First-principles data

Crystal	Space group	Functional	Remark	Alloy formation enthalpy from the P3m1 parent compounds Cd2SSe and Cd2STe [meV per atom]
Cd6S3Te2Se	P31m	PBEsol	doubtful: it includes the strain energy of another functional's geometry	-0.654
Cd4S2TeSe	Pm	PBE	-	2.062